Calculated properties

Task: estimate the r2SCAN+rVV10 result for AsP (space group C2/m).
Answer: E_exf 11.2 meV/Å², E_exf 64 meV per atom, exfoliation energy without layer relaxation 27.8 meV/Å² and E_exf (lower-energy stacking) 11.7 meV/Å²

Task: estimate the HSE06 result for Mn(Sn) in Ag2MgSnS4 (space group I-4).
Answer: acceptor ionization energy (0/1-) 0.66 eV, charge-state transition level (0/1-) under the CBM 1.27 eV, charge-state transition level (1-/2-) referenced to the VBM 1.30 eV and charge-state transition level (1-/2-) under the CBM 0.63 eV